Calculated properties

Formula & Space group & System & experimental value & Functional & Remark & Result \\
\hline
Ga₄InPAs₄ & R3m, No. 160 & under 6 GPa & - & HSE06 & - & volumetric strain -6.620 % \\
Cu₃PO₄ (copper(I) phosphate) & P3̄m1, No. 164 & - & - & rev-vdW-DF2 & - & enthalpy of formation -1.2 eV atom⁻¹ \\
AlFe₄Si₃ & P4/mmm, No. 123 & (100) plane strained biaxially by -1.6% & - & r2SCAN & - & volume per atom 10 Å3/atom \\
SnGe₄Se₃Te₂ & I4mm, No. 107 & - & - & r2SCAN & - & volume per atom 26 Å3/atom \\
Sn₂In₂O₅ & P3̄m1, No. 164 & - & - & LDA & doubtful: it includes the strain energy of another functional's geometry & enthalpy of formation -1.4 eV atom⁻¹ \\
Mg2HfAl & P4/mmm & - & - & r2SCAN & - & volume per atom 20 Å3/atom \\
InAl₃Ru₂Ag & Amm2, No. 38 & - & - & HSE06 & - & near-Fermi-level density of states (DOS, window half-width ≈ 0.4 eV) 0.211 states/eV per atom \\
Sb₂Se₂Te & R3̄m, No. 166 & under 1 GPa & Sb2Se2Te (hexagonal, R-3m) at ambient pressure: a = 4.12, c = 29.5 Å (single crystal, approximate, end of single-phase solid solution range) & HSE06+D3 & - & unit-cell parameter a 4.070 Å; lattice parameter c 29.05 Å; density ρ 6.324 g/cm³; mean nearest-neighbour distance 2.847 Å; shortest Te–neighbor distance in the first coordination shell 3.112 Å; distance from Te to its farthest first-shell neighbor 3.112 Å \\
4H-germanium carbide & P6₃mc, No. 186 & uniaxial strain ∥ [0001]: -4.5% & - & PBEsol & without LO-TO splitting & highest Γ-point phonon frequency 831 1/cm \\
AuAgLa₄Ge₄ & Cm, No. 8 & - & - & PET-OMAD-S (machine-learned potential) & without LO-TO splitting & highest Γ-point phonon frequency 220 1/cm \\
Ag2Bi2ZrO4Se2 & I4/mmm & - & - & rev-vdW-DF2 & - & conduction-band effective mass 0.23 m_e \\
Co₂Ru₂NbTi & Imm2, No. 44 & (010) plane strained biaxially by +0.75% & - & r2SCAN & - & volume per atom 14 Å3/atom \\
AgCu₂Pd & P4/mmm, No. 123 & - & - & PBEsol & without LO-TO splitting & highest Γ-point phonon frequency 231 1/cm \\
La4Ge2SSe & Cmmm & - & - & PET-OMAD-S (machine-learned potential) & - & min. optical phonon freq. at Γ (imag. as negative) 44.99 1/cm \\
SrCaCoMoO6 & I-4 & - & - & SevenNet-l3i5 (machine-learned potential) & - & volume per atom 12 Å3/atom \\
Sn₂Os₃Nb₂ & R3m, No. 160 & - & - & PBEsol & - & median optical transition energy 2.568 eV \\
Ag₂CaLi₂P₂ & R3̄m, No. 166 & (101̄0) in-plane biaxial strain of -2.4%, no out-of-plane cell relaxation & - & r2SCAN & - & mean nearest-neighbour distance 2.562 Å; shortest Li–neighbor distance in the first coordination shell 2.494 Å; distance from Li to its farthest first-shell neighbor 3.295 Å \\
Ta6GaAl & P-6m2 & - & - & PBEsol & - & near-Fermi-level density of states (DOS, window half-width ≈ 0.2 eV) 1.346 states/eV per atom \\
Ta₃Sc & Fm3̄m, No. 225 & - & - & AM05 & - & bulk modulus K 163 GPa \\
C₂₂H₃₂Te₄ & P1̄, No. 2 & - & - & r2SCAN+D3(BJ)-ATM & - & enthalpy of formation 0.0 eV atom⁻¹ \\
Cu₂KRb₃Sb₂ & Pm, No. 6 & - & - & PBEsol & - & volume per atom 34 Å3/atom \\
δ′-niobium nitride & - & uniaxial strain ∥ [112̄0]: +3% & - & LAK & - & near-Fermi-level density of states (DOS, window half-width ≈ 0.2 eV) 0.169 states/eV per atom; average v_F 4.703 10⁵ m/s \\
C10H8I2N2Ni & C2/c & - & - & TASK & doubtful & conduction-band effective mass 3.82 m_e \\
CsHF2 & P63/mmc & - & - & SevenNet-0 (machine-learned potential) & - & bulk modulus K 16 GPa \\
PtNa₂S₂ & Immm, No. 71 & uniaxial strain ∥ [010]: +0.8% & - & r2SCAN & - & volume per atom 20 Å3/atom \\
PtSe₅SF₂ & P1, No. 1 & - & - & r2SCAN+rVV10 & - & directionally averaged hole effective mass (harmonic mean) 0.922 m_e \\
PtSn₂TiS₈ & Cm, No. 8 & under 2 GPa & - & rev-vdW-DF2 & - & volume per atom 20 Å3/atom \\
FeSn (iron monostannide) & P6/mmm, No. 191 & - & - & PBEsol+DMFT & - & largest long-lived d-shell local moment in the paramagnetic state 1.357 Bohr magnetons; maximum instantaneous local moment of a d shell 2.075 Bohr magnetons; quasiparticle mass enhancement 3.308 \\
InNi₂Pd & P4/mmm, No. 123 & - & - & PBEsol & - & near-Fermi-level density of states (DOS, window half-width ≈ 0.2 eV) 1.015 states/eV per atom; average v_F 2.537 10⁵ m/s; degree of spin polarisation around E_F -42.89 %; Hill shear modulus 64.13 GPa; modulus of elasticity (Hill average) 171.2 GPa; C11 231.4 GPa \\
C₂H₆N₄Se₂ & P2₁/c, No. 14 & - & - & r2SCAN+D3(BJ) & - & enthalpy of formation 0.0 eV atom⁻¹ \\
BiScPb₂O₆ & R3̄, No. 148 & uniaxial strain ∥ [0001]: -0.75% & - & SevenNet-l3i5+D3(BJ) (machine-learned potential) & - & strain-induced change in total energy 0.338 meV per atom; uniaxial stress (tension positive) -1.020 GPa \\
MgTiO₃ (magnesium titanate) & Cmcm, No. 63 & - & MgTiO3 (geikielite, R-3): band gap = 3.7 eV & DD-RSH-CAM & - & calculated bandgap 4.5 eV \\